compound; symmetry; functional; vibrational Helmholtz free energy at 50 K [meV per atom]; vibrational Helmholtz free energy at 100 K [meV per atom]; vibrational Helmholtz free energy at 200 K [meV per atom]; vibrational Helmholtz free energy at 298 K [meV per atom]; vibrational Helmholtz free energy at 600 K [meV per atom]; vibrational Helmholtz free energy at 1000 K [meV per atom]
Pd3Nb2Se8; Pbam; r²SCAN; 31; 27; 8; -23; -158; -396
Cu3WO6; Pa-3; r²SCAN; 64; 62; 51; 33; -60; -238
La4N2S3; C2/m; r2SCAN+rVV10; 39; 36; 19; -8; -131; -353
ordered AgCd0.5Zn1.5GaS4; P1; r²SCAN; 36; 32; 13; -16; -147; -378
CuLuO3; Pnma; r²SCAN; 64; 62; 53; 36; -53; -226
Li8SnO6; R-3; r²SCAN; 77; 76; 71; 60; -9; -155
PdTa; P4/nmm; r²SCAN; 25; 21; -1; -34; -179; -431
InZr3; Pm-3m; r²SCAN; 25; 21; -1; -34; -179; -431
InY2; P63/mmc; r²SCAN; 19; 12; -15; -55; -220; -499
CuGe2P3; Cc; r²SCAN; 46; 43; 30; 8; -100; -302
HfNi4P2; P42/mnm; r²SCAN; 42; 39; 26; 2; -111; -320
YbCsS2; R-3m; r2SCAN+rVV10; 26; 21; -2; -37; -185; -442
BeLiAs; P4/nmm; r²SCAN; 52; 50; 39; 20; -79; -267
ReGd2O5; P4/n; r²SCAN; 59; 57; 46; 26; -70; -254
Mo2EuKO8; P-1; r²SCAN; 66; 64; 52; 32; -65; -248
VMgBiO5; P21/c; r²SCAN; 68; 66; 56; 39; -51; -224